DFT results

crystal & symmetry & system & method & Bader charge of Li (at the transition state) [e] & magnetic moment of Li (at the transition state) [μB] & relaxation volume (at the transition state) [Å³] & shortest Li-Nb distance (at the transition state) [Å] \\
\hline
Nb & Im$\bar{3}$m, no. 229 & migration of the Li interstitial & r²SCAN & 0.76 & 0 & 15.1 & 2.19 \\